{"formula": "Sr2Pt4Ge3Si", "sg": "P-4m2, No. 115", "xc": "DFT (r2SCAN)", "shortest Pt–Ge bond length [Å]": 2.49, "shortest Pt–Si bond length [Å]": 2.49, "shortest Sr–Ge bond length [Å]": 3.31}
{"formula": "CsNaSnF6", "sg": "Pbcn, No. 60", "xc": "DFT (r2SCAN)", "shortest Sn–F bond length [Å]": 1.97, "shortest Na–F bond length [Å]": 2.22, "shortest Cs–F bond length [Å]": 3.00}
{"formula": "Tl3NdEr2S6", "sg": "C2/m, No. 12", "xc": "r2SCAN+rVV10", "shortest Er–S bond length [Å]": 2.72, "shortest Nd–S bond length [Å]": 2.82, "shortest Tl–S bond length [Å]": 3.16}
{"formula": "BaIrSi2", "sg": "C222_1, No. 20", "xc": "DFT (r2SCAN)", "shortest Ir–Si bond length [Å]": 2.34, "shortest Ba–Si bond length [Å]": 3.29}
{"formula": "C32H26O6", "sg": "P-1, No. 2", "xc": "r2SCAN+rVV10", "shortest C–H bond length [Å]": 1.08, "shortest C–O bond length [Å]": 1.23, "shortest C–C distance [Å]": 1.38}
{"formula": "Mn2N", "sg": "P-31m", "xc": "DFT (r2SCAN)", "shortest Mn–N bond length [Å]": 2.02}
{"formula": "HfTi2Ni3PdAs4", "sg": "Pm", "xc": "DFT (r2SCAN)", "shortest Ni–As bond length [Å]": 2.34, "shortest Pd–As bond length [Å]": 2.43, "shortest Ti–As bond length [Å]": 2.49, "shortest Hf–As bond length [Å]": 2.70}
{"formula": "NbIr2Pt", "sg": "P4/mmm, No. 123", "xc": "DFT (r2SCAN)", "shortest Ir–Pt bond length [Å]": 2.76, "shortest Nb–Ir bond length [Å]": 2.76}
{"formula": "ZnMn2GeO6", "sg": "R3, No. 146", "xc": "r2SCAN+U", "shortest Ge–O bond length [Å]": 1.86, "shortest Mn–O bond length [Å]": 1.92, "shortest Zn–O bond length [Å]": 1.98}
{"formula": "Ag9Au2Sb", "sg": "P4/mmm, No. 123", "xc": "DFT (r2SCAN)", "shortest Ag–Au bond length [Å]": 2.89, "shortest Ag–Ag distance [Å]": 2.90, "shortest Ag–Sb bond length [Å]": 2.95}
{"formula": "LuPtSn", "sg": "P-62m, No. 189", "xc": "DFT (r2SCAN)", "shortest Pt–Sn bond length [Å]": 2.76, "shortest Lu–Pt bond length [Å]": 2.98}
{"formula": "Ba2CaPd4In3", "sg": "P-4m2", "xc": "DFT (r2SCAN)", "shortest Pd–In bond length [Å]": 2.70, "shortest Ca–Pd bond length [Å]": 2.87, "shortest Ba–Pd bond length [Å]": 3.51}
{"formula": "Y3Ir8Zn", "sg": "R3m, No. 160", "xc": "DFT (r2SCAN)", "shortest Ir–Ir distance [Å]": 2.61, "shortest Ir–Zn bond length [Å]": 2.83, "shortest Y–Ir bond length [Å]": 3.00}
{"formula": "Sr4Au2Zn", "sg": "R-3m", "xc": "DFT (r2SCAN)", "shortest Au–Zn bond length [Å]": 2.55, "shortest Sr–Au bond length [Å]": 3.27}
{"formula": "ThTiAsO", "sg": "P4/nmm, No. 129", "xc": "DFT (r2SCAN)", "shortest Th–O bond length [Å]": 2.40, "shortest Ti–As bond length [Å]": 2.66}
{"formula": "LiSrScF6", "sg": "P-31c, No. 163", "xc": "DFT (r2SCAN)", "shortest Sc–F bond length [Å]": 2.01, "shortest Li–F bond length [Å]": 2.03, "shortest Sr–F bond length [Å]": 2.44}
{"formula": "Au4Zn3", "sg": "R-3m, No. 166", "xc": "DFT (r2SCAN)", "shortest Au–Zn bond length [Å]": 2.59}
{"formula": "C18H20CuN2O10S2", "sg": "P-1", "xc": "r2SCAN+rVV10", "shortest H–O bond length [Å]": 1.05, "shortest H–C bond length [Å]": 1.08, "shortest C–O bond length [Å]": 1.22, "shortest N–C bond length [Å]": 1.33, "shortest C–C distance [Å]": 1.38, "shortest O–S bond length [Å]": 1.53}
{"formula": "CoIrAl2", "sg": "Fm-3m, No. 225", "xc": "DFT (r2SCAN)", "shortest Co–Al bond length [Å]": 2.54, "shortest Ir–Al bond length [Å]": 2.54}
{"formula": "NaHS3", "sg": "P21", "xc": "DFT (r2SCAN)", "shortest H–S bond length [Å]": 1.41, "shortest S–S distance [Å]": 2.07, "shortest Na–S bond length [Å]": 2.84}
{"formula": "RbLuZnSe3", "sg": "Cmcm, No. 63", "xc": "r2SCAN+rVV10", "shortest Zn–Se bond length [Å]": 2.42, "shortest Lu–Se bond length [Å]": 2.81, "shortest Rb–Se bond length [Å]": 3.43}
{"formula": "Sc2Co3Si5", "sg": "C2/c, No. 15", "xc": "DFT (r2SCAN)", "shortest Co–Si bond length [Å]": 2.20, "shortest Sc–Si bond length [Å]": 2.78}
{"formula": "Mg2NbIn4", "sg": "I4/mmm", "xc": "DFT (r2SCAN)", "shortest Mg–In bond length [Å]": 3.02, "shortest Nb–In bond length [Å]": 3.02}
{"formula": "CaMg2Ga2", "sg": "C2/m, No. 12", "xc": "DFT (r2SCAN)", "shortest Ga–Ga distance [Å]": 2.53, "shortest Mg–Ga bond length [Å]": 2.72, "shortest Ca–Ga bond length [Å]": 3.20}